Calculated properties

gas-phase reaction In(CH3)3 + H2O2 → In(CH3)2(OOH) + CH4 by r2SCAN-D4//ωB97X-D3(BJ) (remark: the same calculation in ωB97M-V missed its lab check on activation energies) -> activation enthalpy ΔH‡ at 298 K for the singlet pathway from isolated reactants 4.7 kJ/mol
CoCl2(10-14) with a single CoCl2 unit added, ligand transfer Cl* + Hhfac → hfac* + HCl, which hands hfac to the added Co atom (originally bonded to 4 Cl), in-plane supercell area: 1.49 nm2 by transition-state theory on rev-vdW-DF2//r2SCAN+rVV10 (remark: r2SCAN+rVV10 missed its lab check on barriers; a higher saddle may lie on the way) -> common logarithm of the reaction frequency per free site in s⁻¹ at 150 °C, gas supplied at 1 Torr 2.2, common logarithm of the reaction frequency per free site in s⁻¹ at 250 °C, gas supplied at 1 Torr 1.6, common logarithm of the reaction frequency per free site in s⁻¹ at 350 °C, gas supplied at 1 Torr 1.3, log10 of the rate constant (s⁻¹) from the adsorbed state at 150 °C 6.7, log10 of the rate constant (s⁻¹) from the adsorbed state at 250 °C 7.8, log10 of the rate constant (s⁻¹) from the adsorbed state at 350 °C 8.6
Cl substituting for Si at the metastable form of the coincidence interface of Si-terminated NiSi2(111) with N-terminated TiN(111), one solute atom per 0.88 nm², matched at 7:12 surface cells, rotated by 10.9°, TiN strained by -2.8% and -2.8% by r2SCAN (remark: this method missed its lab check; an idealized interface, with no sites tried inside the TiN; the clean interface may be only metastable; the conductor would break within itself first; the fracture surfaces are metastable) -> Rice-Wang change in work of separation per solute atom, solute on the NiSi2 fracture surface (negative if embrittling) -3.17 eV, change in interfacial work of separation ΔW_sep per area, solute on the NiSi2 side after fracture -0.58 J/m^2
bare monoclinic WO3(001), etch step *W + *OH + HCl(g) → *W-Cl + H2O(g) (HCl turning OH into H2O; once the site has reacted with 1 HCl), 1.08 nm² cell by r2SCAN+rVV10 (remark: not checked against measurements; no saddle was found; the barrier from the intact adsorbed state is unknown) -> ETS − EIS 0.00 eV
YF3(010) with a single YF3 unit added, reaction YCl2* + F* → YFCl2(g) at the added Y atom (originally bonded to 6 F), in-plane supercell area: 1.66 nm2 by RPBE//r2SCAN+rVV10 (remark: not checked against measurements) -> E_des of the etch product 1.38 eV
alpha-Al2O3 in R-3c, substitutional Y on the Al site complexed with substitutional Zr on the Al site, charge-state-specific ground-state geometry by DD-r2SCAN (remark: not checked against measurements) -> trace of the relaxation volume tensor for q = +1, EF at the VBM 23.3 Å³, charge-state +1 relaxation volume, Fermi level pinned to the conduction band edge 31.4 Å³, ∂E^f/∂ε_biax, (001) plane, tensile ε > 0, q = +1, EF = VBM -715 meV/%, strain derivative of the defect formation energy under uniaxial tension along [100], charge state +1, Fermi level at the VBM -252 meV/%
4H-CSi in P6_3mc, substitutional Pd on the Si site, 4H, Si(h) site, q = +2 by r2SCAN + T-matrix (remark: not checked against measurements; the defect's scattering is probably a little low; a charged defect's resonance can depend on the cell's size) -> lowest-lying phonon scattering resonance frequency, phase-shift derived, sharp or broad 4.2 THz
a-In–Ga–Zn–O with cation ratio In:Ga:Zn = 1:4:1, O atom (bonded to 2 Ga and 1 Zn at 1.82 to 1.98 Å) (the higher in coupling of 2 such), quenched sample no. 3, free of defects by HSE06 on r2SCAN geometries (remark: such values missed their lab check; a learned potential made the glass) -> ¹⁷O C_Q 5.63 MHz
amorphous Ga-Zn oxide (Ga:Zn = 1:1), Zn atom (bonded to 4 O; 3.46 Å from the defect) at interstitial H (charge -1; as H on metal; nearest metals Zn at 1.6 Å, Zn at 1.7 Å, Ga at 2.8 Å, Ga at 3.3 Å and Zn at 3.4 Å) by HSE06 on r2SCAN geometries (remark: such values missed their lab check; a learned potential made the glass; usually not the lowest form at this charge; includes a lasting rearrangement of the glass) -> ⁶⁷Zn quadrupolar coupling constant C_Q 24.5 MHz
H3PO4-mediated Si–O bond hydrolysis in SiF3–OSi(OH)2F (SiO2 cluster model) in water, 3 additional explicit water molecules, 1 M etchant, associative mechanism by ωB97M-V/SMD//B3LYP-D4 (remark: this method missed its lab check; rough, as its top isn't a saddle) -> largest free energy barrier at 25 °C measured from the reactants or any preceding on- or off-pathway minimum 39.0 kJ/mol
YAG (Al5O12Y3) in Ia-3d, substitutional K on the Al site, Wyckoff 16a site, 6-fold coordinated by O, mean neighbour distance 1.92 Å by r2SCAN with HSE06 band edges + a polaron self-interaction correction (remark: a lower state may be missing; such peaks were too low in GaN) -> emission peak energy for radiative electron capture in charge state -1 2.64 eV
one Cu atom on free-standing monolayer 1H-WSe2 with one W vacancy, at the transition state for passing through by r2SCAN+rVV10 (remark: the spin state depends on the k-mesh) -> local magnetic moment on the Cu atom from Hirshfeld partitioning 0.37 Bohr magnetons, N↑ − N↓ 3 Bohr magnetons